Simulation summary

## Mg2InY3Zn3 (space group Amm2)
r²SCAN results
average volume per atom: 22.3 Å^3/atom

## Al$_3$InSc$_{12}$ (space group #123), $\mathrm{Ge_{Al}}$ (site 2 of 2), 1/6 substitution
HISS results
density of states within about 0.4 eV of the Fermi energy: 1.103 states/eV per atom

## Au$_3$Pd$_4$(001) surface (space group #71), 9.9-Å-thick slab
r²SCAN results
avg. NN distance r$_{NN}$: 2.756 Å
slab thickness d between the centres of the outermost atoms: 8.333 Å
minimum atomic pair distance r$_{min}$: 2.743 Å

## PdGa3 (space group Cmcm)
PET-MAD-S 1.6 (machine-learned potential) results
average volume per atom: 16.4 Å^3/atom

## CaPS$_3$ (space group #148), 2D sheet, 2 monolayers
rVV10 results
E$_{vac}$ − E$_{CBM}$: 4.19 eV

## Nb$_2$Mg$_3$O$_7$F (space group #1), close dopant pair
GW (G0W0@r2SCAN) results
theoretical largest spacing between adjacent energy levels near the Fermi level: 3.157 eV
theoretical HOMO-LUMO gap: 2.335 eV

## In$_2$PdPtTi$_2$ (space group #187), $\mathrm{Zn_{In}}$ (next to 3 Pd, 2 Pt and 6 Ti), 1/12 substitution
r2SCAN+SOC results
remark: doubtful: it includes the strain energy of another functional's geometry
ΔE$_{sub}$: 0.03 eV

## Zn$_2$Au$_2$Pd$_5$(100) surface (space group #12), 11.2-Å-thick slab
GGA-PBEsol results
density of states within about 0.2 eV of the Fermi energy: 0.535 states/eV per atom

## Cu$_5$Pd$_6$Ta(010) surface (space group #65), 11.8-Å-thick slab
HSE results
theoretical E$_g$: 0.00 eV

## HfMgAs$_2$(10-10) surface (space group #166), 4.4-Å-thick slab
TM results
remark: doubtful: it includes the strain energy of another functional's geometry
surface energy per unit area: 1.11 J/m2

## Mg$_2$GeO$_4$ (magnesium orthogermanate) (space group #55)
MACE-MPA-0+D3(BJ) (machine-learned potential) results
Voigt–Reuss–Hill shear modulus: 97.27 GPa
Young's modulus E in the Hill approximation: 231.5 GPa
ν$_{VRH}$: 0.190
polycrystalline longitudinal sound velocity: 7.551 km/s
polycrystalline transverse sound velocity: 4.671 km/s
Debye temperature from elastic constants: 715.3 K
experimental value: Mg2GeO4 (olivine structure, Pnma): longitudinal speed of sound 7.31 km/s (polycrystal, bulk density 4.038 g/cm3), transverse speed of sound 4.16 km/s (polycrystal, bulk density 4.038 g/cm3); Mg2GeO4 (spinel, Fd-3m): shear modulus 110 GPa (single crystal, 298 K)

## Zn$_3$MgS$_2$Se$_2$ (space group #156), $\mathrm{V_{S}}^{×}$ (site 2 of 4), 64 atoms per supercell
HISS results
theoretical largest spacing between adjacent energy levels near the Fermi level: 2.354 eV
theoretical HOMO-LUMO gap: 2.354 eV

## AlIr$_2$Mn$_2$Ti$_2$Ge (space group #115), $\mathrm{V_{Ge}}^{×}$, 32-atom supercell, referenced to the pure elements
r²SCAN results
defect formation enthalpy ΔH$_f$: 1.87 eV

## ZnNiPt$_2$ (space group #123), $\mathrm{V_{Zn}}^{×}$, 32 atoms per supercell
r²SCAN results
mean radial shift ⟨Δr⟩ of the defect's first neighbours (negative if inward): -0.036 Å
maximum change in position of a host atom: 0.040 Å

## Al$_2$InNiIr$_2$Ti$_3$(010) surface (space group #38), 12.5-Å-thick slab
SevenNet-l3i5 (machine-learned potential) results
surface energy per unit area: 2.08 J/m2

## Ti2TaMn3 (space group P4/mmm), (110) surface, 8.4 Å film
GGA-PBEsol results
surface energy per unit area: 2.89 J/m2

## Ru$_6$CaP$_4$ (space group #187), $\mathrm{S_{P}}$ (9-fold site), 1/12 substitution
HISS results
density of states within about 0.4 eV of the Fermi energy: 0.306 states/eV per atom

## cobalt platinum nickel silicide CoPtNiSi3 (space group No. 160), (11-20) facet, 7.4-Å-thick slab
r²SCAN results
theoretical E$_g$: 0.00 eV

## InNbHf (space group #107), $\mathrm{V_{In}}^{×}$, 27 atoms per supercell
r²SCAN results
mean radial shift ⟨Δr⟩ of the defect's first neighbours (negative if inward): -0.053 Å
maximum change in position of a host atom: 0.338 Å

## GaAgScLa (space group #216), $\mathrm{V_{Ag}}^{×}$, 32-atom supercell, referenced to the pure elements
BLYP results
remark: doubtful: it includes the strain energy of another functional's geometry
defect formation enthalpy ΔH$_f$: 0.43 eV

## Si$_4$CGe$_3$ (space group #115), $\mathrm{Sn_{Ge}}$ (site 1 of 2), 1/12 substitution
r2SCAN+SOC results
density of states within about 0.4 eV of the Fermi energy: 0.082 states/eV per atom

## YTaO$_4$ (yttrium tantalate) (space group #141)
TASK results
remark: doubtful
hole conductivity effective mass (directional harmonic mean): 2.337 m_e

## AlZnHf$_4$N$_2$ (space group #187)
GGA-PBEsol results
bulk elastic modulus: 160 GPa

## SrMg9Y2 (space group R-3m)
HSE results
density of states within about 0.4 eV of the Fermi energy: 0.649 states/eV per atom

## Al$_2$MnTi(110) surface (space group #123), 3.9-Å-thick slab
r²SCAN results
density of states within about 0.2 eV of the Fermi energy: 0.479 states/eV per atom
spin polarization near the Fermi level: -24.53 %
maximum spin magnetic moment on a single atom: 3.994 Bohr magnetons

## Cu$_{10}$AuAg$_5$ (space group #71)
PET-MAD-S 1.6 (machine-learned potential) results
average volume per atom: 13.8 Å^3/atom

## beta-iron monoboride(001) surface (space group #62), 4.0-Å-thick slab
GGA-PBEsol results
avg. NN distance r$_{NN}$: 1.867 Å
slab thickness d between the centres of the outermost atoms: 2.860 Å
minimum atomic pair distance r$_{min}$: 1.678 Å

## MoWNbSe$_6$ (space group #8), $\mathrm{Bi_{Se}}$ (site 3 of 6), 1/18 substitution
PET-OMat-S (machine-learned potential) results
remark: doubtful: it includes the strain energy of another functional's geometry
ΔE$_{sub}$: 2.01 eV

## Sn$_4$Co(010) surface (space group #68), 17.2-Å-thick slab
PET-OMat-S (machine-learned potential) results
surface energy per unit area: 0.45 J/m2

## Sn3Se2S4, sheet
HSE03 results
theoretical E$_g$: 1.88 eV

## MoBaO$_3$ (space group #166), $\mathrm{V_{Mo}}^{×}$ (site 1 of 2), 30-atom supercell, referenced to the pure elements
r²SCAN results
defect formation enthalpy ΔH$_f$: -0.51 eV

## NiHfGe$_2$(100) surface (space group #129), 9.5-Å-thick slab
HSE results
theoretical E$_g$: 0.00 eV